Crystal & Space group & Theory & Result \\
\hline
HfVIrAl & F-43m & r²SCAN & 3p orbital population per Al atom (occupied states) 2.5; centre of gravity of the occupied Al 3p states with respect to the top of the valence band -3.41 eV \\
Ni1 P2 Zr2 & No. 194 & r²SCAN & Drude plasma energy ħΩ_p 2.36 eV; root-mean-square Fermi velocity 4.78 ×10⁵ m/s; ρ_0 × λ 46.3 ×10⁻¹⁶ Ω m²; lowest free-carrier plasma energy 2.23 eV; maximum plasma frequency 2.43 eV; ρλ along the most favorable axis 42.9 ×10⁻¹⁶ Ω m² \\
LaAu2In4 & Pnma & r²SCAN & colour parameter L* 83; CIELAB red-green coordinate a* 1; b* value 0.00; chroma C* 1 \\
As1 Fr2 Li1 & No. 63 & r2SCAN+rVV10 & valence-band separation E_v1 − E_v2 0.00 eV \\
C18H34N4O6 & No. 2 & r2SCAN+rVV10 & electron effective mass along [100] 1.9 m0 \\
Co1 Mn1 Te2 & No. 115 & r2SCAN+rVV10 & main component V_zz of the EFG tensor at Co -2.47 ×10²¹ V/m²; EFG asymmetry parameter η at the Co site 0.71; magnitude of e²qQ/h at the Co site 25.1 MHz; highest Co NQR frequency 5.08 MHz; main component V_zz of the EFG tensor at Mn 1.03 ×10²¹ V/m²; EFG asymmetry parameter η at the Mn site 0.24 \\
C1 Hf3 N2 & No. 71 & r²SCAN & spectral extent of optical hyperbolicity 0.00 eV; average interband ε₂ between 800 and 2500 nm 13 \\
Cu1 Na2 S3 Sb1 & No. 14 & r²SCAN & E above hull 0.0 meV atom⁻¹; energy of cohesion 3.32 eV atom⁻¹; ρ 3.51 g/cc; E_form (SOC) -0.822 eV atom⁻¹ \\